Simulation summary

* single Ni atom on freestanding pristine monolayer 1H-WSe2: RPBE on r2SCAN+rVV10 geometries (remark: the same calculation in r2SCAN+rVV10 missed its lab check) adsorption energy at the most stable site, relative to the isolated atom (positive = bound) 2.01 eV, saddle-point energy for passing through, measured from the free-atom limit -0.25 eV
* amorphous In2O3 (a-In2O3), O atom (bonded to 4 In at 2.09 to 2.23 Å), melt-quench model no. 3, without defects: r2SCAN (remark: such values missed their lab check; a learned potential made the glass) C_Q(¹⁷O) -1.69 MHz, quadrupole asymmetry parameter η 0.52
* I⁻ + PO⁺ ion-pair channel of gas-phase POI under electron impact: ωB97M-V//ωB97X-D3(BJ) (remark: not checked against measurements) 0 K thermochemical threshold energy 7.63 eV
* gas-phase ligand-exchange reaction SiH(CH3)3 + Zn(C2H5)2 → Si(CH2CH3)(CH3)3 + ZnH(C2H5): ωB97M-V//ωB97X-D3(BJ) (remark: not checked against measurements) reaction enthalpy ΔH_r (298 K) -30.8 kJ mol⁻¹, reaction free energy ΔG at 100 °C and 1 bar -29.6 kJ mol⁻¹, reaction free energy ΔG at 200 °C and 1 bar -29.9 kJ mol⁻¹, reaction free energy ΔG at 300 °C and 1 bar -30.3 kJ mol⁻¹, reaction free energy ΔG at 400 °C and 1 bar -30.8 kJ mol⁻¹